Calculated properties

With LAK on r2SCAN geometries, we obtain for an O atom (bonded to 2 In, 1 Ga and 1 Zn; 3.83 Å from the defect) at interstitial H (charge +1; as a hydroxyl; nearest metals In at 2.6 Å, Zn at 2.6 Å, In at 2.6 Å, Ga at 2.7 Å and Zn at 2.9 Å) in amorphous InGaZnO4 generated with a cooling rate of 3 K/ps (remark: such values missed their lab check; a learned potential made the glass; includes a lasting rearrangement of the glass) a C_Q(¹⁷O) of -2.32 MHz.
Calculations on an O atom (bonded to 3 In and 1 Ga; 3.51 Å from the defect) at an O vacancy (charge +2; the missing O was bonded to 3 In and 1 Zn; nearest metals In at 2.3 Å, In at 2.4 Å, In at 2.4 Å, Zn at 2.7 Å and Ga at 3.6 Å) in a-InGaZnO (In:Ga:Zn = 4:1:1) with LAK on r2SCAN geometries (remark: such values missed their lab check; a learned potential made the glass; includes a lasting rearrangement of the glass; the sign means little, as η is near 1) yield a C_Q(¹⁷O) of -2.09 MHz.
With HSE06 on r2SCAN geometries, we obtain for an O atom (of a hydroxyl; neighbours Ga at 2.07 Å (which has 5 O), In at 2.21 Å (6 O), In at 2.46 Å (5 O); H at 0.986 Å; 0.99 Å from the defect) at interstitial H (charge -1; as a hydroxyl; nearest metals Ga at 2.5 Å, In at 2.7 Å, Ga at 2.8 Å, In at 3.0 Å and Zn at 3.1 Å) in a-InGaZnO (In:Ga:Zn = 1:1:2) (remark: such values missed their lab check; a learned potential made the glass; the structure isn't a minimum in HSE06; metals trap two of the electrons, and in HSE06 such forms are almost never as stable as charge +1; includes a lasting rearrangement of the glass) a C_Q(¹⁷O) of -4.95 MHz and an asymmetry parameter η of the electric field gradient tensor of 0.49.
With HSE06 on r2SCAN geometries, we obtain for an O atom (bonded to 3 Ga at 1.87 to 1.88 Å) in amorphous form of Ga2O3 (undefected host, quenched structure no. 2) (remark: such values missed their lab check; a learned potential made the glass) a C_Q(¹⁷O) of 5.74 MHz.